With HSE06 on r2SCAN+rVV10 geometries, we obtain for monoclinic (P21/c) ZrO2 with Sr on 3.12% of the cation sites and Nb on 6.25% of the cation sites (stress-free, one quasi-random Zr29Nb2SrO64 cell) (remark: not checked against measurements) a total energy relative to the ferroelectric orthorhombic phase (Pca21) of -54.3 meV per formula unit.

With DFT-r2SCAN, we obtain for a Ga atom (bonded to 4 O; 2.97 Å from the defect) at an O vacancy holding two H (charge +2; as one H on metal and a hydroxyl; the missing O was bonded to 1 In, 1 Ga and 1 Zn; nearest metals Zn at 1.9 Å, Ga at 2.1 Å, In at 2.9 Å, Ga at 3.3 Å and Ga at 3.3 Å) in non-crystalline In–Ga–Zn oxide with [In]:[Ga]:[Zn] = 1:2:1 (remark: such values missed their lab check; a learned potential made the glass) a ⁷¹Ga quadrupole coupling constant (C_Q) of 10.8 MHz and an EFG asymmetry parameter η of 0.76.

Calculations on the reaction Si-N-H* + AlMe3 → Si-N-AlMe2* + CH4 (next cycle's ligand exchange; following N-H* + SiCl4 → N-SiCl3* + HCl and then N-SiCl3* + NH3 → N-SiCl2(NH2)* + HCl and then N-SiCl2(NH2)* + NH3 → N-SiCl(NH2)2* + HCl and then N-SiCl(NH2)2* + NH3 → N-Si(NH2)3* + HCl; the grafted Si is bonded to one NH of the surface) on (0001) face of β-Si$_{3}$N$_{4}$ bearing 6.0 NH$_{2}$ and 6.0 NH per 100 Å² (cell area 1.50 nm²) with HSE06-D3(BJ)//r2SCAN+rVV10 with a CCSD(T) cluster correction (remark: r2SCAN+rVV10 missed its lab check on barriers) yield an activation energy from the adsorbed state of 1.41 eV, a relative energy of the TS (separated reactants = 0) of -0.20 eV and a ΔE‡_rev (adsorbed products → TS) of 2.07 eV.

Calculations on the entrance-channel complex of the gas-phase SnH$_{3}$(CH$_{3}$) + BH$_{3}$ → SnH$_{4}$ + BH$_{2}$CH$_{3}$ exchange reaction (multiplicity: singlet) with ωB97X-D3(BJ) yield a Sn–C distance (bond broken in the reaction) of 2.11 Å, a MBO(Sn–C) for the bond broken during the reaction of 1.09, a B–H distance (bond broken in the reaction) of 1.30 Å, a MBO(B–H) for the bond broken during the reaction of 0.54, a Sn–H distance (bond formed in the reaction) of 1.90 Å and a MBO of the Sn–H bond that forms in the reaction of 0.39.

Calculations on Sb-doped GaN (P63mc, 6.25% of N sites substituted, 2.7×10²¹ cm⁻³) (periodic neutral impurities, r2SCAN lattice of the undoped host, spin-orbit coupling neglected) with HSE06 on r2SCAN geometries (remark: not checked against measurements; the valence band edge is ill-defined) yield a calculated mean energy of the third-lowest impurity band in the gap (above the valence band edge) of 1.66 eV, a calculated bottom of the third-lowest impurity band in the gap (above the valence band edge) of 0.83 eV, a calculated top of the third-lowest impurity band in the gap (above the valence band edge) of 2.31 eV, a filling of the third-lowest impurity band in the gap of 100 %, a share on Sb of the third-lowest impurity band in the gap of 43 % and a share on Sb's neighbors of the third-lowest impurity band in the gap of 22 %.

Calculations on Au on Ge's site in diamond-cubic Ge [Fd-3m] (at the measured lattice, charge -2, spin 1/2, about Cs symmetry, nucleus: Ge with 4 Ge at 2.45 to 2.46 Å, 2.45 Å from the atom with the most spin, mean of 2 alike) with DFT-HSE06 (remark: sensitive to the k-mesh; the isotropic part lacks core polarization) yield a ⁷³Ge isotropic HF parameter a of -8.87 MHz and a ⁷³Ge anisotropic hf coupling A$_{aniso}$ (A∥ = A$_{iso}$ + 2A_aniso) of -1.42 MHz.

Calculations on a surface Zn atom (bonded to 3 O, and to Br of the adsorbate; 1.1 Å below the adsorbate-free surface's top heavy atom; one of 2 alike) beside the adsorbed product of the step O-H* + SnBr4 → O-SnBr3* + HBr on hydroxylated (0001) surface of wurtzite ZnO with 5.6 bridging OH groups per nm² (adsorption density 0.92 nm⁻²) with PBEsol ΔSCF on r2SCAN+rVV10 geometries (remark: its lab check passed, but had no case like this; the slab has an unscreened polarization field; the slab's own field lowers the top's lines by roughly 0.2 eV against the substrate's; its calibration, in a metal, may not carry over; the product may have lower forms) yield a Zn 2p3/2 core-level binding energy (CLBE, from the surface's pre-adsorption vacuum level, aligned to one measured peak) of 1024.43 eV.

With DFT-HSE06, we obtain for interstitial oxygen near the interface between amorphous HfO$_{2}$ and the underlying amorphous SiO$_{2}$ (1.3 Å from interface 1 on the a-HfO$_{2}$ side, q = +1: 3 Hf neighbours, q = -2: 1 Hf + 1 Si neighbours) (remark: one site in one model; its depth differs with its charge) a total spin magnetisation in charge state -2 of 0.00 Bohr magnetons, a nearest-neighbor distance of the O atom, to Si, charge state -2 of 1.663 Å and an IAO-based partial atomic charge on O at total charge -2 of -0.81 e.

With harmonic transition-state theory on r2SCAN+rVV10//rev-vdW-DF2, we obtain for the reaction HCHO* → HCO* + H* on Ir(111) precovered with 7.8 CO per nm² (1.03 nm² cell) (remark: the same calculation in rev-vdW-DF2 missed its lab check on clean surfaces' barriers; the layer rearranges into a higher form than its reference, and a lower one may exist; any barrier to entering the layer is left out; the saddle is mainly another motion than the bond's breaking) a base-10 logarithm of the reaction probability per incident gas molecule at 300 °C, if not blocked by the layer of 0.0.

With HSE06 on r2SCAN+rVV10 geometries, we obtain for a freestanding HfO$_{2}$ membrane with (001) faces and 2 cation layers, derived from the polar oIII polymorph (Pca2_1) (1 by 2 cell, polar axis c, positive face gains and negative face loses 1 O²⁻ per 52 Å² cell, face names follow the film's polarization when cut) (remark: not checked against measurements; the film left that phase as it relaxed, and what it became depends on the search; rough, as the bare film leaves this phase) a (E − E$_{bare}$)/N for N charge pairs placed on the film's surfaces of -0.608 eV.

With transition-state theory on r2SCAN+rVV10, we obtain for one N atom on free-standing graphene with a six-atom hole (one ring) whose 6 rim atoms each carry one H (remark: not checked against measurements; bonds of the sheet break open; rough, by a factor of ten or more; no tunnelling) a log10 of the jump frequency in s⁻¹ from the landing site over the through-membrane barrier at 25 °C of -2.2, a log10 k₀ (s⁻¹) for barrier crossing through the sheet from the landing site at 25 °C of 12.9, a log10 of the jump frequency in s⁻¹ from the landing site over the through-membrane barrier at 400 °C of 6.3 and a log10 k₀ (s⁻¹) for barrier crossing through the sheet from the landing site at 400 °C of 12.9.

Calculations on H_i defect in amorphous In-Al oxide, cation ratio In:Al = 2:1 (+1 charge, hydroxyl H on an O linked to In at 2.17, 2.18, 2.41 Å, next O at 1.57 Å from H) with DFT-r2SCAN (remark: a learned potential made the glass; this method's wavenumbers just missed their lab check) yield an O-H stretching frequency in the harmonic approximation of 2914 cm⁻¹, an O–H bond distance of 1.006 Å and a q$_{Bader}$(H) of 0.62 e.

Calculations on Y on Al's site next to a vacancy of N in wurtzite AlN [P63mc] (charge +2, spin 1/2, about Cs symmetry, nucleus: N with 4 Al at 1.82 to 1.91 Å, 1.82 Å from the atom with the most spin, mean of 2 alike) with DFT-HSE06 (remark: the sign means little, as η is near 1) yield a ¹⁴N nuclear quadrupole coupling constant of -0.19 MHz and an EFG asymmetry parameter η of 0.98.

With DFT-PBEsol, we obtain for wurtzite GaN co-doped with Mg (8.33% of cation sites) and Hf (8.33% of cation sites) ((0001)-oriented film at 0% epitaxial strain, biaxial, one Ga$_{40}$Mg$_{4}$Hf$_{4}$N$_{48}$ special quasirandom structure, uniform switching through the hexagonal layered (h-BN-type) phase) (remark: the same calculation in r2SCAN+rVV10 missed its lab check; real films switch at far lower fields) an intrinsic coercive field for forward switching, from the steepest slope of the energy path of 33.6 MV/cm and an E$_{c}$,int from the path's maximum slope, backward direction of 33.6 MV/cm.

With DFT-HSE06, we obtain for the point defect Au$_\text{Hf}$ in ordered Hf$_{0.5}$Zr$_{0.5}$O$_{2}$ [Pc] (polar orthorhombic phase, Hf and Zr in alternate (001) planes, charge 0, spin 1/2, about C1 symmetry, nucleus: O with 2 Zr at 2.07 to 2.16 Å and 1 Hf at 2.12 Å, 4.45 Å from the atom with the most spin) an isotropic hyperfine interaction with the oxygen-17 nucleus of -17.2 MHz, a uniaxial hyperfine constant b of the oxygen-17 nucleus (A∥ = a + 2b) of -7.28 MHz, a ¹⁷O quadrupolar coupling constant C$_{Q}$ of -1.62 MHz, an EFG asymmetry parameter η of 0.61, a ∫(ρ↑ − ρ↓) dV over the atom's Voronoi cell of 0.045 electrons and a PAW-sphere s spin population of the atom of 0.002 electrons.

With HISS, we obtain for the point defect Mn$_\text{Ti}$ in rutile (TiO$_{2}$) (N↑ − N↓ equivalent to 4 μB at q = +1 and 3 μB at q = 0) (remark: the same atoms are lower as another defect; depends on the cell's size; such barriers missed their lab check, and real ones can be far lower) an electron capture barrier E$_{b}$ (classical, CCD, initial charge state q = +1) of 1.06 eV.